compound	space group	system	theory	remark	result
InSbTe2	P21/m	2D sheet, 1 layer	HSE06	doubtful	vacuum work function 4.28 eV
VPt4SSe9	P3m1	neutral Pt-on-Se antisite (site 9 of 9), 45-atom cell	rVV10	-	density of electronic states g(E) within roughly 0.4 eV on either side of the Fermi level 0.331 states/eV per atom; spin polarization P close to the Fermi level 47.36 %; total spin magnetic moment of the cell 3.962 μ_B; maximum atom-resolved spin moment 1.453 μ_B